DFT results

Q: What does PBEsol+D3(BJ) give for CuGaCl3Br in P1?
A: The electron band mass is 0.47 m0.

Task: estimate the r2SCAN result for alpha-cristobalite germanium oxide in P4$_{1}$2$_{1}$2, no. 92 (under uniaxial strain of -0.8% in the [110] direction).
Answer: electron band mass 0.44 m0

Task: estimate the rVV10 result for C$_{6}$H$_{4}$N$_{2}$O$_{4}$ in P2$_{1}$/c, no. 14 (at 3 GPa).
Answer: electron band mass 2.67 m0

Task: estimate the r2SCAN result for Ca3 O6 S1 in R$\bar{3}$, no. 148.
Answer: electron band mass 0.90 m0

Q: What does LDA give for Mo3 S12 W1 in Cm, no. 8?
A: The electron band mass is 0.96 m0.

Task: estimate the LDA result for Br2 I1 Sc1 in C2/m, no. 12 ((001) biaxial strain, ε = -2.4%).
Answer: electron band mass 1.13 m0

Q: What does LDA give for aluminum nitride in Fm$\bar{3}$m, no. 225?
A: The electron band mass is 0.40 m0.

Task: estimate the rVV10 result for C$_{5}$H$_{10}$CdN$_{4}$O$_{4}$S$_{2}$ in P2$_{1}$2$_{1}$2$_{1}$, no. 19 (at 2 GPa).
Answer: electron band mass 3.66 m0

Task: estimate the mBJ result for HfSiO4 in Cmmm (+1.2% biaxial strain in the (010) plane).
Answer: electron band mass 0.58 m0

Q: What does PBEsol give for tetragonal zinc phosphide (remark: doubtful: the gap is so narrow that the bands may be inverted)?
A: The electron band mass is 0.15 m0.

Task: estimate the r2SCAN result for Ba2 Nb1 O6 Tl1 in I4/m, no. 87.
Answer: electron band mass 0.33 m0

Task: estimate the optB86b-vdW result for C2N2Te4 in P21/c.
Answer: electron band mass 0.99 m0

Q: What does r2SCAN give for Al2 P2 Sr1 in P6$_{3}$/mmc, no. 194?
A: The electron band mass is 0.41 m0.

Q: What does PBEsol give for Mg1 S2 Sn1 in P4/nmm, no. 129 (in the MgSnSe$_{2}$ lattice)?
A: The electron band mass is 0.44 m0.

Task: estimate the r2SCAN result for As2 Ca1 Fe1 O6 in R3, no. 146.
Answer: electron band mass 1.89 m0

Task: estimate the HSE06 result for Al1 F6 Ni1 Tl1 in P312, no. 149 ((0001) biaxial strain, ε = +3.6%).
Answer: electron band mass 4.64 m0

Q: What does rVV10 give for C$_{12}$H$_{16}$ZnN$_{2}$S$_{8}$ in C2/m, no. 12?
A: The electron band mass is 2.16 m0.

Q: What does PBEsol give for HgZn5Te6 in P3m1?
A: The electron band mass is 0.06 m0.

Task: estimate the LDA result for Cs2TlCl5 in I4mm (+0.75% uniaxial strain along [110]).
Answer: electron band mass 0.46 m0

Q: What does r2SCAN give for a 2D slab of Mo2 S6 W1?
A: The electron band mass is 0.38 m0.

Q: What does PBEsol+D3 give for ilmenite-type zinc metastannate (under uniaxial strain of -1% in the [0001] direction)?
A: The electron band mass is 0.18 m0.

Q: What does rVV10 give for C$_{6}$H$_{2}$Cl$_{2}$O$_{4}$ in P2$_{1}$/c, no. 14 ((001) biaxial strain, ε = +1%) (remark: doubtful: the cell isn't fully relaxed)?
A: The electron band mass is 3.52 m0.

Task: estimate the rVV10 result for C$_{7}$H$_{10}$O$_{5}$ in P2$_{1}$, no. 4.
Answer: electron band mass 3.85 m0

Task: estimate the rVV10 result for Li1 Pb1 Rh1 Ti1 in F$\bar{4}$3m, no. 216 (remark: doubtful).
Answer: electron band mass 1.06 m0

Task: estimate the PBEsol result for In1 La1 Se4 Tl1 Y1 in P2/m, no. 10.
Answer: electron band mass 0.65 m0

Task: estimate the PBEsol result for Bi2PbO5 in Cmc21.
Answer: electron band mass 0.56 m0

Task: estimate the PBEsol result for Al1 Au1 S2 in I$\bar{4}$2d, no. 122.
Answer: electron band mass 0.14 m0

Task: estimate the HSE06 result for C2H4N2NiS4 in P21/c.
Answer: electron band mass 2.91 m0

Task: estimate the PBEsol result for Ba3 Ga2 O6 in I4/mmm, no. 139.
Answer: electron band mass 0.34 m0

Q: What does rVV10 give for C$_{4}$H$_{6}$Cl$_{10}$Sn$_{4}$ in P$\bar{1}$, no. 2?
A: The electron band mass is 1.12 m0.

Q: What does PBEsol give for N-niobia (ε$_{biax}$ = -3.6% in the (001) plane, all other strains zero) (remark: doubtful: the cell isn't fully relaxed)?
A: The electron band mass is 0.76 m0.
Experiment gives Nb2O5 (α) an electron mass of 4 m_e (oxygen-deficient, n-type, Seebeck effect).

Task: estimate the PBEsol result for Cu3 S1 Se3 V1 in R3m, no. 160.
Answer: electron band mass 1.50 m0